Within r2SCAN+rVV10, the band of the antisymmetric W-F stretch of F bonded to W (mixed with the W-O stretch of OH bonded to Ga and W; the lower in wavenumber of 2 such; one mode per cell) at the reacting site before the step O-WF5* + H2O → O-WF4(OH)* + HF (earlier: WF6 binds at O-H and loses F as HF) on amorphous InGaZnO4 with a surface OH density of 6.9 nm⁻² (A_cell = 1.2 nm²) (remark: such values missed their lab check in r2SCAN+rVV10; one small patch, and a learned potential made the glass; less sure, as it couples to atoms that were held) is found to have a harmonic wavenumber of 545 cm-1 and a harmonic wavenumber with D in place of H of 543 cm-1. V,N-codoped monoclinic ZrO2 (P21/c) with V on 3.12% of cation sites and N on 1.56% of anion sites (stress-free, Zr31VO63N SQS supercell, one configuration) was studied in HSE (remark: not checked against measurements), where its mean optical permittivity equals 4.58. Within HSE06 on r2SCAN geometries, an O atom (bonded to 4 Zn at 1.96 to 1.99 Å) in amorphous InGaZnO_x (In/Ga/Zn molar ratio 1/3/6) (defect-free quenched configuration #6) (remark: such values missed their lab check; a learned potential made the glass; the sign means little, as η is near 1) is found to have a quadrupole coupling C_Q of ¹⁷O of 1.75 MHz. An ordered monolayer of the phosphonic acid C12H24F3O3P (R-PO(OH)2 → RPO3H* + ½ H2, R = 12,12,12-trifluorododecyl) on bare Cu(100) surface was studied in BEEF-vdW on rev-vdW-DF2 geometries (remark: this kind of calculation missed its lab check), where its packing density with the lowest energy per molecule (out of 3.16, 3.94 and 4.51) equals 3.94 molecules/nm². An O atom (bonded to 2 In and 1 Ga; 3.30 Å from the defect) at an O vacancy (charge +2; the missing O was bonded to 2 In and 1 Ga; nearest metals Ga at 2.2 Å, In at 2.5 Å, Ga at 2.5 Å, In at 2.9 Å and In at 3.5 Å) in amorphous InGaO_x (In/Ga = 1/2) was studied in HSE06 on r2SCAN geometries (remark: such values missed their lab check; a learned potential made the glass), where its quadrupole coupling C_Q of ¹⁷O equals 3.97 MHz. Within r²SCAN, Ag on the Si site (AgSi) in low quartz (SiO2) (remark: the spin is unsure) is found to have a local moment on the Ag atom (charge +3, in its PAW sphere) of 0.00 μB. CpH adsorbed on Al/Cu-terminated θ-CuAl2(101) was studied in optB88-vdW//rev-vdW-DF2 (remark: the same calculation in rev-vdW-DF2 missed its lab check on binding energies), where its harmonic free energy of adsorption at 10 Pa (200 °C) equals 0.68 eV, its harmonic free energy of adsorption at 10 Pa (300 °C) equals 0.95 eV and its harmonic free energy of adsorption at 10 Pa (400 °C) equals 1.23 eV. Within RPBE//rev-vdW-DF2, the elementary step SiH2I2* → SiHI2* + H* on the Si-precovered (15.8 per nm²) Si-terminated PtSi(011) surface, axes b < a < c (lateral cell area: 1.58 nm²) (remark: the surface itself rearranges; the layer rearranges into a lower form than its reference; an adsorbed state may be short-lived; the search may have missed a lower arrangement of the layer) is found to have a reverse activation barrier from the separately adsorbed products of 1.66 eV. Within a mean-field microkinetic model on optB88-vdW//rev-vdW-DF2 (worse than guessing on published processes), thermal ALD of TiN on N/Ti-terminated TiN(100) from TiF4, then NH3 (doses: 10 Pa for 2 s then 100 Pa for 10 s, with 5 s purges) (remark: this model missed its lab check; the model lacks some of a nitride's states, so a lack of growth may be false; no growth of TiN; that may be false, as this functional puts deposition too far uphill) is found to have a net N growth per cycle (400 °C) of 0.00 atoms/nm² and a net Ti growth per cycle (400 °C) of 0.00 atoms/nm². Within DD-PBE0 on HSE06 geometries, the In-vacancy pair (InGa–VO) in β-Ga2O3 (charge +1, spin 1/2, on the Ga site with 4 O at a mean 1.84 Å and the O site with 3 Ga at a mean 1.91 Å, about Cs symmetry, nucleus: O with 4 Ga at 1.92 to 2.08 Å, 3.99 Å from the atom with the most spin) (remark: this charge is never the stable one; the sign means little, as η is near 1) is found to have a quadrupole coupling eQVzz/h of ¹⁷O of -2.45 MHz. the aqueous cleavage of the In-P bond of In(OH)2(H2O)-PH2 (a cluster model of InP) by OH⁻ (2 further explicit waters, etchant at 1 mol/L, an alternative to the lowest path found, hydrolysis) was studied in DLPNO-CCSD(T)/CBS//B3LYP-D4 plus ωB97M-V/SMD solvation (remark: this method missed its lab check; the vibrations don't confirm a saddle; the metal has fewer neighbors than in many solids, so may react far more easily than its film; the metal may hold too few waters; ωB97M-V's barriers on metals are below measured ones), where its Gibbs energy barrier at 25 °C (largest rise from the reactants or any minimum reached first) equals 119.4 kJ/mol. Sn in solid solution in Ni3Si [#221] (chemical potentials bounded by the elemental phases or spontaneous vacancy formation, competing compounds not considered) was studied in optB86b-vdW on r2SCAN geometries (remark: the same calculation in r2SCAN missed its lab check; this route is in doubt), where its equilibrium activation energy of diffusion by Ni vacancies, from its most stable site (Ni-rich) equals 4.34 eV and its equilibrium activation energy of diffusion by Ni vacancies, from its most stable site (Si-rich) equals 1.57 eV.